First-principles data

## NH2- and NH-covered beta-phase Si3N4(0001) (6.0 and 6.0 per nm², respectively), surface N atom (bonded to 2 H and Si, and to Hf of the adsorbate; level with the adsorbate-free surface's top heavy atom) beside intact adsorbed HfF4, coverage = 0.67/nm2
r2SCAN+rVV10 results
bonded N–H distance: 1.02 Å
bonded N–Si distance: 1.80 Å
r(N_surf–Hf_ads): 2.24 Å

## p(2×1)-O/Mo(110) (0.5 ML, threefold hollow), N atom (in H3N2; bonded to H and N, and to 2 Mo of the surface) of the adsorbed product of the step N2H4 → NHNH2* + H* (N2H4 dissociates at a bond to H), coverage = 0.89/nm2
r2SCAN+rVV10 results
remark: the product may have lower forms
bonded N–H distance: 1.02 Å
bond length d(N-N): 1.43 Å
length of the shortest bond from nitrogen to surface molybdenum: 2.12 Å
max. N-Mo bond length (adsorbate-substrate): 2.16 Å
height along the surface normal, measured from the adsorbate-free slab's topmost heavy atom: 0.6 Å

## a-Al2O3 with OH coverage of 7.2 nm⁻², N atom (bonded to H and 2 C, and to Al of the surface) of intact adsorbed HNEt2, coverage = 0.90/nm2
r2SCAN+rVV10 results
remark: one small patch, and a learned potential made the glass; the surface is metastable, as it has a lower form
bonded N–H distance: 1.02 Å
smallest bond length d(N–C): 1.49 Å
maximum N–C bond length: 1.50 Å
adsorbate–substrate bond distance d(N–Al): 2.08 Å
height along the surface normal, measured from the adsorbate-free slab's topmost heavy atom: 0.1 Å

## bare Co(0001), N atom (bonded to H and 2 C, and to Co of the surface) of intact adsorbed pyrrole, coverage 1.19 per nm²
r2SCAN+rVV10 results
bonded N–H distance: 1.01 Å
bonded N–C distance: 1.44 Å
adsorbate–substrate bond distance d(N–Co): 2.02 Å
height along the surface normal, measured from the adsorbate-free slab's topmost heavy atom: 2.0 Å

## HfO2(-111) (monoclinic, hydroxylated, 2.3 terminal OH nm⁻² + 2.3 bridging OH nm⁻²), N atom (bonded to H and 2 Si, and to Hf of the surface; donating an H bond to O) of intact adsorbed SiMe3(NHSiMe3), coverage = 0.76/nm2
r2SCAN+rVV10 results
bonded N–H distance: 1.04 Å
bonded N–Si distance: 1.81 Å
adsorbate–substrate bond distance d(N–Hf): 2.46 Å
H···acceptor distance of the hydrogen bond donated to O: 2.00 Å
height along the surface normal, measured from the adsorbate-free slab's topmost heavy atom: 0.9 Å

## bare C54-TiSi2(001), N atom (bonded to H and 2 C, and to Ti of the surface) of intact adsorbed HNMe2, coverage 0.64 per nm²
r2SCAN+rVV10 results
remark: the thin slab distorts; the surface is metastable, as it has a lower form
bonded N–H distance: 1.02 Å
bonded N–C distance: 1.48 Å
adsorbate–substrate bond distance d(N–Ti): 2.29 Å
height along the surface normal, measured from the adsorbate-free slab's topmost heavy atom: 2.4 Å

## α-quartz SiO2(0001) with 9.7 geminal silanols per nm², N atom (in C11H25HfN3; bonded to H, 2 C and Hf; donating an H bond to O; N-C 1.47 to 1.48 Å, N-Hf 2.39 Å) of reacted HfCp(NMe2)3 (turned into C11H25HfN3 (with H2 from the slab, on O)), coverage 0.70 per nm²
r2SCAN+rVV10 results
remark: other products may be lower
bonded N–H distance: 1.02 Å
H···acceptor distance of the hydrogen bond donated to O: 2.01 Å
height along the surface normal, measured from the adsorbate-free slab's topmost heavy atom: 2.3 Å

## Ru(0001) fully covered with fcc-site H, N atom (in C8H25MoN4; bonded to H, 2 C and Mo) of reacted Mo(NMe2)4 (turned into C8H25MoN4 (with H from the slab, on Ru)), coverage = 0.99/nm2
r2SCAN+rVV10 results
remark: other products may be lower
bonded N–H distance: 1.03 Å
bonded N–C distance: 1.47 Å
bonded N–Mo distance: 2.44 Å
height along the surface normal, measured from the adsorbate-free slab's topmost heavy atom: 3.3 Å

## Si(100)-(2×1) slab with one NH2 at the same end of every dimer in a row and one H at the opposite end, surface N atom (bonded to 2 H and Si, and to Mo of the adsorbate; 0.1 Å above the adsorbate-free surface's top heavy atom; one of 2 alike) beside reacted MoO2Cl2 (split into Cl2MoO (on N) and O (on Si)), coverage = 0.85/nm2
r2SCAN+rVV10 results
remark: other products may be lower
bonded N–H distance: 1.02 Å
bonded N–Si distance: 1.80 Å
r(N_surf–Mo_ads): 2.36 Å

## pristine iridium (111) substrate, N atom (bonded to 2 H and N, and to Ir of the surface; one of 2 alike) of intact adsorbed N2H4, coverage = 0.98/nm2
r2SCAN+rVV10 results
bonded N–H distance: 1.02 Å
bond length d(N-N): 1.48 Å
adsorbate–substrate bond distance d(N–Ir): 2.14 Å
height along the surface normal, measured from the adsorbate-free slab's topmost heavy atom: 2.1 Å

## AlN(10-10), with one NH2 on each top Al and one H on each top N, surface N atom (bonded to 2 H and Al, and to Hf of the adsorbate; 0.1 Å above the adsorbate-free surface's top heavy atom; one of 2 alike) beside intact adsorbed HfCl4, coverage 1.08 per nm²
r2SCAN+rVV10 results
bonded N–H distance: 1.02 Å
bonded N–Al distance: 1.88 Å
r(N_surf–Hf_ads): 2.33 Å

## gaseous ethylmethylamine (HNEtMe), N atom (bonded to H and 2 C), isolated molecule
r2SCAN+rVV10 results
bonded N–H distance: 1.01 Å
bonded N–C distance: 1.45 Å

## amorphous InGaZnO4 with 6.9 OH per nm², N atom (bonded to H and 2 C, and to Ga of the surface; donating an H bond to O) of intact adsorbed HNMe2, coverage 0.86 per nm²
r2SCAN+rVV10 results
remark: one small patch, and a learned potential made the glass; the surface is metastable, as it has a lower form
bonded N–H distance: 1.03 Å
bonded N–C distance: 1.47 Å
adsorbate–substrate bond distance d(N–Ga): 2.18 Å
H···acceptor distance of the hydrogen bond donated to O: 1.97 Å
height along the surface normal, measured from the adsorbate-free slab's topmost heavy atom: -0.2 Å

## structurally distorted (100)-oriented cubic TaN with a bare surface, N atom (bonded to H and 2 Si, and to Ta of the surface) of intact adsorbed SiMe3(NHSiMe3), coverage = 0.65/nm2
r2SCAN+rVV10 results
remark: the thin slab distorts; the surface is metastable, as it has a lower form; at best metastable, as a reacted form is lower
bonded N–H distance: 1.03 Å
bonded N–Si distance: 1.80 Å
adsorbate–substrate bond distance d(N–Ta): 2.50 Å
height along the surface normal, measured from the adsorbate-free slab's topmost heavy atom: 1.9 Å

## OH/H-terminated GaN(10-10) (one OH on each top-layer Ga, one H on each top-layer N), surface N atom (bonded to H and 3 Ga; donating an H bond to O; 1.7 Å below the surface's top heavy atom; one of 6 alike)
r2SCAN+rVV10 results
bonded N–H distance: 1.02 Å
smallest bond length d(N–Ga): 1.94 Å
maximum N–Ga bond length: 1.95 Å
H···acceptor distance of the hydrogen bond donated to O: 2.26 Å